Relaxed structures from a DFT study of an adlayer of Cp on Al-terminated D023-ZrAl3(110)

They can include metastable forms and reference structures, such as a clean host or a free molecule. Learned potentials proposed many of the starting structures, and made any amorphous part.

A slab (Al110C60H60Zr30), relaxed in rev-vdW-DF2 with the first 80 atoms held:
260
Lattice="16.5987 0 0 -7.5872 14.7631 0 0 0 27.5" pbc="T T F"
Al 8.299 0 6
Al 15.389 0.738 6
Al 5.881 1.476 6
Al 12.971 2.215 6
Al 3.462 2.953 6
Al 10.552 3.691 6
Al 1.044 4.429 6
Al 8.134 5.167 6
Al -1.375 5.905 6
Al 5.715 6.643 6
Al -3.794 7.382 6
Al 3.296 8.12 6
Al 10.386 8.858 6
Al 0.878 9.596 6
Al 7.968 10.334 6
Al -1.541 11.072 6
Al 5.549 11.81 6
Al -3.959 12.549 6
Al 3.131 13.287 6
Al -6.378 14.025 6
Al 3.546 0.37 7.417
Zr 10.692 1.2 7.417
Zr 1.07 1.753 7.417
Al 8.216 2.583 7.417
Al -1.292 3.323 7.417
Zr 5.854 4.153 7.417
Zr 12.831 4.705 7.417
Al 3.379 5.535 7.417
Al 10.47 6.275 7.417
Zr 1.017 7.105 7.417
Zr 7.994 7.658 7.417
Al -1.458 8.488 7.417
Al 5.633 9.228 7.417
Zr -3.82 10.058 7.417
Zr 3.157 10.611 7.417
Al 10.303 11.441 7.417
Al 0.796 12.181 7.417
Zr 7.942 13.011 7.417
Zr -1.68 13.563 7.417
Al 5.466 14.393 7.417
Al 8.299 0 8.834
Al 15.389 0.738 8.834
Al 5.881 1.476 8.834
Al 12.971 2.215 8.834
Al 3.462 2.953 8.834
Al 10.552 3.691 8.834
Al 1.044 4.429 8.834
Al 8.134 5.167 8.834
Al -1.375 5.905 8.834
Al 5.715 6.643 8.834
Al -3.794 7.382 8.834
Al 3.296 8.12 8.834
Al 10.386 8.858 8.834
Al 0.878 9.596 8.834
Al 7.968 10.334 8.834
Al -1.541 11.072 8.834
Al 5.549 11.81 8.834
Al -3.959 12.549 8.834
Al 3.131 13.287 8.834
Al -6.378 14.025 8.834
Zr 3.488 0.276 10.25
Al 10.634 1.106 10.25
Al 1.127 1.846 10.25
Zr 8.273 2.676 10.25
Zr -1.349 3.229 10.25
Al 5.797 4.059 10.25
Al 12.889 4.799 10.25
Zr 3.436 5.629 10.25
Zr 10.413 6.182 10.25
Al 0.96 7.012 10.25
Al 8.051 7.752 10.25
Zr -1.401 8.582 10.25
Zr 5.576 9.134 10.25
Al -3.877 9.964 10.25
Al 3.214 10.704 10.25
Zr 10.36 11.534 10.25
Zr 0.738 12.087 10.25
Al 7.885 12.917 10.25
Al -1.623 13.657 10.25
Zr 5.523 14.487 10.25
Al 12.792 7.381 11.532
Al 5.893 1.46 11.64
Al 3.45 2.958 11.59
Al 1.045 4.447 11.575
Al 10.383 8.847 11.647
Al 7.96 10.325 11.59
Al 5.55 11.803 11.608
Al 3.118 13.285 11.561
Al 0.723 14.747 11.578
Al 15.388 0.751 11.696
Al 12.977 2.211 11.726
Al 8.138 5.187 11.701
Al -1.383 5.916 11.665
Al 5.718 6.659 11.703
Al 3.306 8.111 11.704
Al 0.875 9.605 11.687
Al -1.528 11.065 11.681
Al -3.981 12.553 11.688
Al -6.355 14.033 11.699
Al 10.522 3.688 11.763
Zr 1.073 1.776 13.047
Zr 5.845 4.122 13.02
Zr 12.818 4.728 13.049
Zr 1.009 7.14 13.014
Zr -3.815 10.053 12.987
Zr 3.16 10.595 13.021
Zr 7.962 12.997 12.978
Zr -1.699 13.553 12.984
Zr 10.696 1.165 13.116
Zr 7.992 7.697 13.129
Al 3.369 5.601 13.291
Al 5.556 9.148 13.314
Al 10.374 11.527 13.328
Al 0.747 12.09 13.27
Al 5.553 14.472 13.256
Al 3.508 0.317 13.409
Al 8.24 2.562 13.365
Al -1.32 3.293 13.378
Al 10.399 6.185 13.402
Al -1.396 8.582 13.375
Al -3.805 7.417 14.17
Al 3.227 13.184 14.19
Al 0.585 14.64 14.249
Al 3.433 3.01 14.348
Al 1.028 4.468 14.293
Al 7.997 10.437 14.339
Al 5.64 11.849 14.372
Al 5.895 1.44 14.482
Al 8.035 5.038 14.506
Al -1.362 5.95 14.503
Al 5.639 6.449 14.544
Al 10.486 8.95 14.509
Al -1.609 11.073 14.545
Al 15.429 0.671 14.552
Al 13.043 2.36 14.617
Al 0.918 9.624 14.623
Al -3.917 12.538 14.578
Al -6.403 14.058 14.621
Al 3.301 8.062 14.716
Al 10.669 3.671 14.888
H 10.619 1.155 15.324
H 7.879 8.111 15.376
C 10.205 0.142 15.64
C 7.489 7.165 15.834
H 5.819 9.485 15.919
H 6.446 14.237 16.106
H 9.43 6.142 16.248
H -2.038 7.398 16.22
H 4.516 13.883 16.241
C 8.886 0.056 16.262
H 4.673 1.365 16.341
C 6.326 10.339 16.346
C 3.435 13.93 16.319
H 8.226 0.925 16.352
C 1.915 4.676 16.418
H 1.937 5.759 16.419
C 8.356 6.152 16.4
H 11.896 6.715 16.358
H -4.968 11.387 16.383
H -0.87 12.289 16.367
C 14.282 0.466 16.48
C 3.059 3.818 16.536
C 0.749 3.873 16.529
C -1.538 6.458 16.527
H 1.976 7.977 16.54
C -0.799 11.199 16.499
H 1.451 11.222 16.507
H 12.243 1.327 16.612
C 5.749 1.421 16.568
C 13.312 1.576 16.558
H -0.28 4.222 16.61
C 6.26 7.095 16.595
H 5.481 7.851 16.644
H 9.622 8.069 16.649
C 10.597 8.57 16.605
H 3.349 10.268 16.613
C 5.676 11.58 16.644
C -4.861 12.46 16.575
H 9.542 12.896 16.602
C 1.165 2.534 16.686
C 2.561 2.5 16.747
H 9.114 3.577 16.743
H 4.074 4.161 16.726
C 0.553 10.643 16.721
H 4.597 11.688 16.675
C -6.052 13.328 16.689
H 0.5 1.687 16.755
H 6.088 3.653 16.758
C 11.764 7.699 16.81
C 3.029 8.056 16.854
C 7.621 10.366 16.9
H 3.139 1.615 16.98
C 10.189 3.501 16.997
H 13.255 5.184 17.043
H 8.28 9.509 16.985
H 0.437 7.388 17.069
C 6.204 2.666 17.198
C 3.496 9.389 17.235
C -2.364 5.555 17.337
C 2.648 13.28 17.304
C 1.367 13.807 17.264
C -0.362 6.719 17.358
C -1.654 10.519 17.431
H -1.651 14.078 17.351
C 6.139 0.369 17.506
C 15.215 0.665 17.513
C 7.678 5.538 17.483
H 10.733 5.673 17.521
H -2.735 10.605 17.478
C 6.563 12.301 17.505
C -3.9 12.972 17.479
C 13.781 2.415 17.618
C 6.405 6.082 17.576
C 10.761 9.624 17.604
C 7.743 11.584 17.638
H 10.025 1.332 17.718
H -2.914 12.556 17.653
C -5.726 14.294 17.685
C 10.723 4.627 17.799
C -4.045 8.228 17.812
C 0.45 9.745 17.802
H 10.055 10.425 17.79
H 8.418 14.726 17.759
C 10.392 2.335 17.893
H 0.552 13.517 17.919
H 13.263 3.304 17.952
C 3.378 7.203 17.992
H 2.997 12.505 17.987
H 6.322 13.225 18.022
H 1.225 0.328 18.052
H 8.103 4.78 18.132
H 3.119 6.153 18.099
C -4.416 14.102 18.125
C 14.936 1.877 18.174
H -3.123 7.793 18.187
C -0.899 9.64 18.195
H 5.644 5.81 18.302
H 1.278 9.213 18.264
C -4.674 9.413 18.307
H 8.587 11.868 18.263
C 6.837 2.36 18.378
C 4.147 9.315 18.442
C -1.711 5.299 18.517
C -0.467 6.028 18.534
C 6.775 0.935 18.58
H -3.878 14.729 18.834
C 4.042 7.963 18.925
H 4.671 10.128 18.945
H -1.067 2.319 18.972
C 11.213 4.163 18.988
H -1.277 8.959 18.954
C 10.986 2.741 19.055
H 7.324 3.054 19.061
H -4.298 10.04 19.116
H -2.064 4.651 19.32
H 0.273 6.005 19.335
H 7.2 0.409 19.435
H 11.688 4.774 19.756
H 11.236 2.096 19.897
H 4.443 7.605 19.873

A slab (Al110C60H60Zr30), relaxed in rev-vdW-DF2 with the first 80 atoms held:
260
Lattice="16.5987 0 0 -7.5872 14.7631 0 0 0 27.5" pbc="T T F"
Al 8.299 0 6
Al 15.389 0.738 6
Al 5.881 1.476 6
Al 12.971 2.215 6
Al 3.462 2.953 6
Al 10.552 3.691 6
Al 1.044 4.429 6
Al 8.134 5.167 6
Al -1.375 5.905 6
Al 5.715 6.643 6
Al -3.794 7.382 6
Al 3.296 8.12 6
Al 10.386 8.858 6
Al 0.878 9.596 6
Al 7.968 10.334 6
Al -1.541 11.072 6
Al 5.549 11.81 6
Al -3.959 12.549 6
Al 3.131 13.287 6
Al -6.378 14.025 6
Al 3.546 0.37 7.417
Zr 10.692 1.2 7.417
Zr 1.07 1.753 7.417
Al 8.216 2.583 7.417
Al -1.292 3.323 7.417
Zr 5.854 4.153 7.417
Zr 12.831 4.705 7.417
Al 3.379 5.535 7.417
Al 10.47 6.275 7.417
Zr 1.017 7.105 7.417
Zr 7.994 7.658 7.417
Al -1.458 8.488 7.417
Al 5.633 9.228 7.417
Zr -3.82 10.058 7.417
Zr 3.157 10.611 7.417
Al 10.303 11.441 7.417
Al 0.796 12.181 7.417
Zr 7.942 13.011 7.417
Zr -1.68 13.563 7.417
Al 5.466 14.393 7.417
Al 8.299 0 8.834
Al 15.389 0.738 8.834
Al 5.881 1.476 8.834
Al 12.971 2.215 8.834
Al 3.462 2.953 8.834
Al 10.552 3.691 8.834
Al 1.044 4.429 8.834
Al 8.134 5.167 8.834
Al -1.375 5.905 8.834
Al 5.715 6.643 8.834
Al -3.794 7.382 8.834
Al 3.296 8.12 8.834
Al 10.386 8.858 8.834
Al 0.878 9.596 8.834
Al 7.968 10.334 8.834
Al -1.541 11.072 8.834
Al 5.549 11.81 8.834
Al -3.959 12.549 8.834
Al 3.131 13.287 8.834
Al -6.378 14.025 8.834
Zr 3.488 0.276 10.25
Al 10.634 1.106 10.25
Al 1.127 1.846 10.25
Zr 8.273 2.676 10.25
Zr -1.349 3.229 10.25
Al 5.797 4.059 10.25
Al 12.889 4.799 10.25
Zr 3.436 5.629 10.25
Zr 10.413 6.182 10.25
Al 0.96 7.012 10.25
Al 8.051 7.752 10.25
Zr -1.401 8.582 10.25
Zr 5.576 9.134 10.25
Al -3.877 9.964 10.25
Al 3.214 10.704 10.25
Zr 10.36 11.534 10.25
Zr 0.738 12.087 10.25
Al 7.885 12.917 10.25
Al -1.623 13.657 10.25
Zr 5.523 14.487 10.25
Al -3.784 7.388 11.537
Al 3.456 2.976 11.602
Al 1.052 4.44 11.551
Al 7.96 10.333 11.6
Al 5.55 11.816 11.583
Al 3.12 13.298 11.561
Al 0.72 14.747 11.586
Al 15.372 0.766 11.732
Al 5.88 1.468 11.667
Al 12.968 2.218 11.694
Al 10.527 3.696 11.743
Al 8.148 5.163 11.695
Al -1.361 5.896 11.654
Al 5.715 6.643 11.686
Al 3.292 8.092 11.672
Al 10.401 8.842 11.658
Al 0.873 9.582 11.673
Al -1.53 11.068 11.705
Al -3.986 12.56 11.7
Al -6.372 14.034 11.708
Zr 5.883 4.14 12.996
Zr 12.825 4.746 13.017
Zr 8.004 7.658 12.991
Zr -3.816 10.081 13.02
Zr 3.171 10.595 12.97
Zr 7.921 12.985 13.019
Zr -1.697 13.554 13.014
Zr 10.688 1.179 13.125
Zr 1.064 1.797 13.113
Zr 1.022 7.119 13.1
Al -1.359 3.289 13.299
Al 5.659 9.195 13.255
Al 0.751 12.139 13.333
Al 5.529 14.461 13.287
Al 3.51 0.306 13.389
Al 3.471 5.622 13.359
Al 10.392 6.188 13.388
Al -1.399 8.61 13.378
Al 10.328 11.48 13.353
Al 8.3 2.728 13.519
Al 0.993 4.512 14.196
Al 12.76 7.422 14.168
Al 3.212 13.169 14.203
Al 3.597 2.997 14.29
Al 5.588 11.754 14.333
Al 0.651 14.69 14.271
Al 7.966 10.325 14.387
Al 5.968 1.456 14.5
Al 12.997 2.256 14.503
Al -1.426 6.011 14.547
Al 3.428 8.239 14.49
Al 10.417 8.886 14.511
Al 0.995 9.736 14.502
Al 5.755 6.707 14.597
Al -3.975 12.527 14.608
Al -6.432 14 14.552
Al 15.364 0.586 14.66
Al 8.028 5.322 14.663
Al -1.505 11.075 14.668
Al 10.726 3.74 14.807
H 10.695 1.19 15.309
H 0.946 1.916 15.402
C 10.288 0.16 15.61
C 1.454 2.849 15.769
H 0.887 6.824 15.784
H 5.674 9.117 15.953
C 1.443 7.703 16.127
H 4.692 13.999 16.058
H 4.636 0.761 16.205
C 3.617 13.975 16.232
C 2.788 2.798 16.329
H 11.423 6.378 16.307
C 6.113 10.047 16.3
C 9.068 0.072 16.39
H 8.275 0.817 16.416
H 13.804 3.155 16.392
C 0.782 3.961 16.389
H -0.294 4.151 16.372
H 13.185 4.98 16.366
H -2.187 7.371 16.391
H 9.271 7.894 16.376
C 5.627 1.114 16.548
H 3.304 1.848 16.453
C 13.762 2.059 16.498
H 9.793 4.988 16.532
H 4.977 5.394 16.547
C 10.275 8.319 16.542
C 0.861 8.955 16.512
C 5.423 11.27 16.517
H 4.338 11.363 16.516
H -2.262 12.077 16.504
H 9.467 13.006 16.517
C 2.796 7.691 16.583
H -0.216 9.125 16.598
C -6.126 13.436 16.6
C 15.068 1.379 16.689
H -0.613 1.974 16.657
H 8.465 2.657 16.704
H 7.289 4.237 16.742
C 5.887 5.978 16.724
C -1.706 6.42 16.681
H 3.39 6.784 16.668
C 7.458 10.209 16.705
C -1.678 11.168 16.735
H -5.04 11.451 16.67
C 10.257 4.035 16.844
C 7.202 5.324 16.813
C 11.315 7.323 16.834
H -3.336 9.623 16.771
C -4.968 12.538 16.775
H 8.132 9.376 16.863
H 5.36 3.317 16.972
C -2.566 5.273 16.986
C 3.039 8.942 17.227
C 1.878 9.706 17.172
C 6.349 12.158 17.16
H -1.309 13.808 17.17
C 5.68 2.35 17.339
C 9.309 3.005 17.292
C 2.888 3.859 17.28
C 1.697 4.563 17.3
C -2.468 10.053 17.266
C 7.572 11.518 17.278
C 6.208 0.097 17.426
C 12.863 1.49 17.441
C 2.977 13.401 17.356
C 1.69 13.923 17.445
C -5.868 14.583 17.42
H 1.071 0.688 17.521
H 11.812 1.748 17.548
H 6.124 13.165 17.481
C 5.934 7.079 17.629
C 10.416 9.309 17.613
H 1.762 10.711 17.562
C 7.965 6.076 17.747
H 3.97 9.271 17.679
H 9.803 10.195 17.749
H 0.085 12.209 17.674
C -4.106 13.172 17.697
C 14.876 0.478 17.777
C -0.826 6.527 17.841
C -0.662 11.429 17.754
H 8.462 11.927 17.75
H 3.738 4.046 17.93
H 1.464 5.413 17.93
H 5.11 7.746 17.853
C 11.132 4.245 18.009
H -0.13 7.337 18.031
C 12.014 7.713 17.955
C -4.632 14.433 18.045
H 11.896 5.005 18.089
H 8.972 5.845 18.088
H -3.193 12.749 18.108
H 3.437 12.709 18.06
C 13.547 0.541 18.21
C -2.154 4.699 18.172
C 7.203 7.163 18.204
H 0.985 13.743 18.248
H 8.06 14.599 18.203
H 12.852 7.18 18.401
C 11.452 8.941 18.437
C 6.274 2.092 18.545
C -1.927 9.666 18.468
C 6.573 0.679 18.611
C 9.642 2.595 18.556
H 14.029 3.804 18.633
H 3.446 0.4 18.688
C -1.096 5.497 18.712
C -0.817 10.532 18.778
H 7.545 7.932 18.895
C 10.758 3.387 19.009
H 5.519 14.705 19.007
H 9.141 1.816 19.127
H -2.259 8.836 19.088
H 6.519 2.828 19.31
H -4.786 9.507 19.295
H 7.013 0.173 19.471
H -0.59 5.31 19.66
H -0.191 10.453 19.668
H 11.225 3.316 19.992

A slab (Al110Zr30), relaxed in rev-vdW-DF2 with the first 80 atoms held:
140
Lattice="16.5987 0 0 -7.5872 14.7631 0 0 0 27.5" pbc="T T F"
Al 8.299 0 6
Al 15.389 0.738 6
Al 5.881 1.476 6
Al 12.971 2.215 6
Al 3.462 2.953 6
Al 10.552 3.691 6
Al 1.044 4.429 6
Al 8.134 5.167 6
Al -1.375 5.905 6
Al 5.715 6.643 6
Al -3.794 7.382 6
Al 3.296 8.12 6
Al 10.386 8.858 6
Al 0.878 9.596 6
Al 7.968 10.334 6
Al -1.541 11.072 6
Al 5.549 11.81 6
Al -3.959 12.549 6
Al 3.131 13.287 6
Al -6.378 14.025 6
Al 3.546 0.37 7.417
Zr 10.692 1.2 7.417
Zr 1.07 1.753 7.417
Al 8.216 2.583 7.417
Al -1.292 3.323 7.417
Zr 5.854 4.153 7.417
Zr 12.831 4.705 7.417
Al 3.379 5.535 7.417
Al 10.47 6.275 7.417
Zr 1.017 7.105 7.417
Zr 7.994 7.658 7.417
Al -1.458 8.488 7.417
Al 5.633 9.228 7.417
Zr -3.82 10.058 7.417
Zr 3.157 10.611 7.417
Al 10.303 11.441 7.417
Al 0.796 12.181 7.417
Zr 7.942 13.011 7.417
Zr -1.68 13.563 7.417
Al 5.466 14.393 7.417
Al 8.299 0 8.834
Al 15.389 0.738 8.834
Al 5.881 1.476 8.834
Al 12.971 2.215 8.834
Al 3.462 2.953 8.834
Al 10.552 3.691 8.834
Al 1.044 4.429 8.834
Al 8.134 5.167 8.834
Al -1.375 5.905 8.834
Al 5.715 6.643 8.834
Al -3.794 7.382 8.834
Al 3.296 8.12 8.834
Al 10.386 8.858 8.834
Al 0.878 9.596 8.834
Al 7.968 10.334 8.834
Al -1.541 11.072 8.834
Al 5.549 11.81 8.834
Al -3.959 12.549 8.834
Al 3.131 13.287 8.834
Al -6.378 14.025 8.834
Zr 3.488 0.276 10.25
Al 10.634 1.106 10.25
Al 1.127 1.846 10.25
Zr 8.273 2.676 10.25
Zr -1.349 3.229 10.25
Al 5.797 4.059 10.25
Al 12.889 4.799 10.25
Zr 3.436 5.629 10.25
Zr 10.413 6.182 10.25
Al 0.96 7.012 10.25
Al 8.051 7.752 10.25
Zr -1.401 8.582 10.25
Zr 5.576 9.134 10.25
Al -3.877 9.964 10.25
Al 3.214 10.704 10.25
Zr 10.36 11.534 10.25
Zr 0.738 12.087 10.25
Al 7.885 12.917 10.25
Al -1.623 13.657 10.25
Zr 5.523 14.487 10.25
Al 8.299 0 11.582
Al 5.881 1.476 11.582
Al 3.462 2.953 11.582
Al 1.044 4.429 11.582
Al -1.375 5.905 11.582
Al -3.794 7.382 11.582
Al 10.386 8.858 11.582
Al 7.968 10.334 11.582
Al 5.549 11.811 11.582
Al 3.131 13.287 11.582
Al 15.373 0.748 11.72
Al 12.987 2.205 11.72
Al 10.537 3.7 11.719
Al 8.15 5.157 11.721
Al 5.699 6.653 11.72
Al 3.312 8.11 11.72
Al 0.862 9.606 11.72
Al -1.525 11.063 11.72
Al -3.975 12.559 11.72
Al -6.362 14.015 11.72
Zr 10.685 1.189 13.051
Zr 1.076 1.763 13.051
Zr 5.848 4.142 13.051
Zr 12.837 4.716 13.052
Zr 1.011 7.095 13.051
Zr 8 7.669 13.051
Zr -3.826 10.048 13.051
Zr 3.163 10.621 13.051
Zr 7.935 13 13.051
Zr -1.674 13.573 13.051
Al 3.498 0.292 13.409
Al 8.263 2.661 13.41
Al -1.341 3.244 13.41
Al 3.427 5.614 13.411
Al 10.421 6.197 13.41
Al -1.411 8.566 13.409
Al 5.585 9.15 13.409
Al 10.351 11.519 13.409
Al 0.747 12.102 13.409
Al 5.513 14.471 13.408
Al 8.299 -0.001 14.23
Al 5.881 1.477 14.232
Al 3.462 2.953 14.231
Al 1.043 4.429 14.231
Al -1.375 5.905 14.231
Al -3.794 7.382 14.231
Al 10.386 8.858 14.231
Al 7.968 10.334 14.231
Al 5.549 11.81 14.231
Al 3.13 13.287 14.231
Al 15.38 0.744 14.555
Al 12.979 2.207 14.554
Al 10.543 3.696 14.551
Al 8.143 5.161 14.558
Al 5.706 6.651 14.555
Al 3.305 8.115 14.555
Al 0.868 9.602 14.555
Al -1.532 11.067 14.554
Al -3.969 12.555 14.554
Al -6.368 14.019 14.554
